Computed values

Task: estimate the HSE06 result for lanthanum substituting for yttrium (La_Y) in cubic Y3AlO in Pm-3m (1 in 24).
Answer: substitution energy 0.10 eV

Q: What does r2SCAN+rVV10 give for manganese substituting for copper (Mn_Cu) in tetragonal CuIn3As2Te2 in P-4m2 (1 in 4) (remark: doubtful)?
A: The substitution energy is -0.30 eV.

Q: What does PET-OMat-S (machine-learned potential) give for gallium substituting for cadmium (Ga_Cd) in tetragonal CdBi2 in I4122 (1 in 8)?
A: The substitution energy is 0.06 eV.

Task: estimate the PBEsol result for silicon substituting for oxygen (Si_O) (site 3 of 4) in post-titanite CaGe2O5 (1 in 20).
Answer: substitution energy 4.50 eV

Task: estimate the MS0 result for aluminum substituting for magnesium (Al_Mg) (12-fold site) in monoclinic Mg8LaZn4 in C2/m (1 in 16) (remark: doubtful: it includes the strain energy of another functional's geometry).
Answer: substitution energy -0.18 eV

Task: estimate the PBEsol result for tin substituting for silicon (Sn_Si) in thortveitite-type yttrium disilicate (1 in 6).
Answer: substitution energy 5.00 eV

Q: What does PBEsol give for hafnium substituting for bismuth (Hf_Bi) in tetragonal zircon bismuth vanadate (1 in 6)?
A: The substitution energy is -4.52 eV.

Task: estimate the PBEsol result for copper substituting for gold (Cu_Au) (next to 9 Au, 1 La and 4 Zn) in monoclinic LaAu7Zn5 in C2 (1 in 14).
Answer: substitution energy 0.49 eV

Q: What does MACE-MPA-0 (machine-learned potential) give for Ta substituting for Hf in HfTiTe4 in P2/m (1 in 4) (remark: doubtful: it includes the strain energy of another functional's geometry)?
A: The substitution energy is 1.42 eV.

Q: What does MS-PBEl give for Pd substituting for Nb in NbAu2 in P6/mmm (1 in 9) (remark: doubtful: it includes the strain energy of another functional's geometry)?
A: The substitution energy is 1.17 eV.

Q: What does N12 give for cadmium substituting for lead (Cd_Pb) (3-fold site) in tetragonal red lead (Pb3O4) in P42/mbc (1 in 12) (remark: doubtful: it includes the strain energy of another functional's geometry)?
A: The substitution energy is 0.98 eV.

Q: What does optB88-vdW give for Ir substituting for Pt in RhPt3Al4 in R3 (1 in 12) (remark: doubtful: it includes the strain energy of another functional's geometry)?
A: The substitution energy is 0.46 eV.

Task: estimate the r2SCAN result for Zn substituting for Ga (site 3 of 3) in Ga5Al2As7 in Imm2 (1 in 10).
Answer: substitution energy 0.88 eV

Task: estimate the r2SCAN+rVV10 result for mercury substituting for copper (Hg_Cu) in orthorhombic Cs4Cu2SbBi in Amm2 (1 in 8) (remark: doubtful).
Answer: substitution energy -0.01 eV

Q: What does r2SCAN give for beryllium substituting for tin (Be_Sn) in L12 Pt3Sn (1 in 8)?
A: The substitution energy is 0.52 eV.

Q: What does SG4 give for lutetium substituting for barium (Lu_Ba) in tetragonal BaH5O3Cl in P4/nmm (1 in 4) (remark: doubtful: it includes the strain energy of another functional's geometry)?
A: The substitution energy is 2.75 eV.